Simulation summary

## CsAu<sub>2</sub>Cl<sub>2</sub>I (P2<sub>1</sub>/m, No. 11)
MACE-MPA-0 (machine-learned potential) results
remark: without LO-TO splitting
top optical phonon: 194 cm-1

## trigonal silver fulminate (AgNCO), pressure: 8 GPa
r²SCAN results
remark: without LO-TO splitting
top optical phonon: 2226 cm-1

## MgHg2Zn3S6 (P3m1)
PET-OMAD-S+D3(BJ) (machine-learned potential) results
remark: without LO-TO splitting
top optical phonon: 395 cm-1

## InGaY4As6 (Cm)
MACE-MPA-0 (machine-learned potential) results
remark: without LO-TO splitting
top optical phonon: 199 cm-1

## FeHfF<sub>6</sub> (R-3m, No. 166)
r²SCAN results
remark: doubtful: the run may have ended in a false, metastable or unconverged electronic or spin state; without LO-TO splitting
top optical phonon: 677 cm-1

## Mg<sub>3</sub>Pt<sub>2</sub>Au (P4/mmm, No. 123), +1.5% biaxial strain parallel to (110), zero out-of-plane strain
PBEsol results
remark: without LO-TO splitting
top optical phonon: 302 cm-1

## ordered Ga<sub>0.5</sub>Al<sub>0.5</sub>Se (P-6m2, No. 187)
vdW-DF2 results
remark: without LO-TO splitting
top optical phonon: 425 cm-1

## In4PAsSb2 (Pmm2), +1% biaxial strain in the (001) plane, other dimensions held
PET-OMat-S+D3(BJ) (machine-learned potential) results
remark: without LO-TO splitting
top optical phonon: 269 cm-1

## Mo<sub>4</sub>W<sub>5</sub> (P-3m1, No. 164)
PBEsol results
remark: without LO-TO splitting
top optical phonon: 255 cm-1

## SrPbS<sub>2</sub>O<sub>8</sub> (P-3m1, No. 164)
MACE-MPA-0 (machine-learned potential) results
remark: without LO-TO splitting
top optical phonon: 1119 cm-1

## Ca<sub>2</sub>MgNSb (P4/mmm, No. 123)
PBEsol results
remark: without LO-TO splitting
top optical phonon: 448 cm-1

## CH<sub>2</sub>N<sub>4</sub> (P1, No. 1), pressure: 6 GPa
r2SCAN+D3(BJ) results
remark: without LO-TO splitting
top optical phonon: 3364 cm-1

## AgGaSn<sub>2</sub> (P4/mmm, No. 123)
PET-OMat-S (machine-learned potential) results
remark: without LO-TO splitting
top optical phonon: 122 cm-1

## CuCd<sub>2</sub>AlSe<sub>4</sub> (I-42m, No. 121)
PET-OMat-S (machine-learned potential) results
remark: without LO-TO splitting
top optical phonon: 326 cm-1

## ScSeCl (Pmmn, No. 59)
SevenNet-l3i5+D3(BJ) (machine-learned potential) results
remark: without LO-TO splitting
top optical phonon: 302 cm-1

## RaSnF6 (R-3, rhombohedral)
PBEsol results
remark: without LO-TO splitting
top optical phonon: 553 cm-1